DFT results

Within rVV10, a two-dimensional (2D) nanosheet of monoclinic PbGeI4 (C2/m, monoclinic) (4 layers) is found to have an E_vac − E_CBM of 4.15 eV.
The (001) surface of AgPbAsS3 (P21/c) (10.9 Å film) was studied in HSE, where its E_vac − E_CBM equals 3.53 eV.
The (11-20) surface of NaLuPo2 (R-3m) (6.6 Å film) was studied in r²SCAN, where its E_vac − E_CBM equals 3.35 eV.
Within GGA-PBEsol, hexagonal Ca2AgAuAs2(11-20) surface (P-6m2, hexagonal) (8.8 Å film) is found to have an E_vac − E_CBM of 3.72 eV.